the reaction Si2H6* → SiH3SiH2* + H* on Ni/Si-terminated NiSi(010) (axes b < a < c) by harmonic transition-state theory on RPBE//rev-vdW-DF2 (remark: an adsorbate has partly split; further bonds break past the saddle) => base-10 logarithm of the forward reaction rate constant in s⁻¹ at 200 °C 11.0, base-10 logarithm of the forward reaction rate constant in s⁻¹ at 300 °C 11.4, base-10 logarithm of the forward reaction rate constant in s⁻¹ at 400 °C 11.8
iridium in Fm$\bar{3}$m, H_i-N_i defect pair, separated by 3.27 Å, 1 host atom adjacent to both, 6 Ir around H, 4 Ir around N, 108-site supercell by r2SCAN meta-GGA (remark: not checked against measurements) => binding energy of the complex (positive if association is favoured) -0.024 eV
diamond-cubic Ge in Fd-3m, Ga on Ge's site next to S on Ge's site, at the measured lattice, charge 0, spin 1/2, about C3v symmetry, nucleus: Ga with 3 Ge at 2.43 Å and 1 S at 2.52 Å, part of the defect, 4.03 Å from the atom with the most spin by PBEsol on HSE06 geometries (remark: the cell is far too small for this state; sensitive to the k-mesh) => ∫(ρ↑ − ρ↓) dV over the atom's Voronoi cell 0.011 electrons
amorphous Ga$_{2}$O$_{3}$, O atom (neighbours Ga at 1.86 Å (which has 4 O), Ga at 1.95 Å (5 O), Ga at 2.15 Å (5 O); 2.62 Å from the defect) at an O vacancy with one H 3.0 Å away (charge 0; as H on metal; the missing O was bonded to 3 Ga; the metals nearest to the vacant site are Ga at 1.2 Å, Ga at 1.8 Å, Ga at 2.5 Å, Ga at 3.1 Å and Ga at 3.2 Å) by LAK on r²SCAN geometries (remark: not checked against measurements; a learned potential made the glass; this form is never the stable one in HSE06) => one-third of the trace of the ¹⁷O hyperfine tensor -50.1 MHz, principal ¹⁷O HFCC (smallest in magnitude) -36.1 MHz, principal ¹⁷O hyperfine coupling constant of intermediate magnitude -36.6 MHz, largest-magnitude principal component of the oxygen-17 hyperfine interaction -77.6 MHz
amorphous phase of In-Ga-Zn-O with 3:2:1 cation stoichiometry, O atom (bonded to 1 In and 2 Zn; 2.92 Å from the defect) at an O vacancy holding one H (charge -1; as H on metal; the missing O was bonded to 1 In, 1 Ga and 2 Zn; nearest metals Ga at 1.8 Å, Zn at 1.8 Å, In at 2.4 Å, Zn at 2.4 Å and Ga at 2.6 Å) by r2SCAN meta-GGA (remark: such values missed their lab check; a learned potential made the glass; it may ionize in a larger cell; metals trap two of the electrons, and in HSE06 such forms are almost never as stable as charge +1) => oxygen-17 quadrupolar coupling C_Q 5.57 MHz, η$_{Q}$ 0.05
monoclinic hafnium(IV) oxide, complex formed by a Si-for-Hf substitution and an In-for-Hf substitution, charge 0, spin 1/2, about C1 symmetry, nucleus: Hf with 7 O at 2.02 to 2.33 Å, 3.54 Å from the atom with the most spin by HSE06 hybrid DFT (remark: a lower, rearranged state exists) => ∫(ρ↑ − ρ↓) dV over the atom's Voronoi cell -0.001 electrons, d contribution to the site's PAW-sphere spin magnetisation -0.001 electrons
4H-carborundum, complex formed by a Be-for-Si substitution and an As-for-Si substitution, 4H host, defect of charge -1 at the Si site having 4 C atoms between 1.89 and 1.90 Å away by r2SCAN meta-GGA => net Bader charge of one silicon atom located 3.4 Å from the centre of the defect 2.74 e, mean Bader charge per atom for 4 Si atoms lying 4.0 Å from the defect center 2.74 e, net Bader charge of one silicon atom located 4.5 Å from the centre of the defect 2.73 e
the reaction Al(CH3)3Cl* → Al(CH3)3* + Cl* on Al-terminated NiAl(100) by harmonic transition-state theory on rev-vdW-DF2 (remark: this method missed its lab check on barriers; a bond is so stretched that an adsorbate may be little more than its pieces) => base-10 logarithm of the forward reaction rate constant in s⁻¹ at 200 °C 12.3, base-10 logarithm of the forward reaction rate constant in s⁻¹ at 300 °C 12.3, base-10 logarithm of the forward reaction rate constant in s⁻¹ at 400 °C 12.3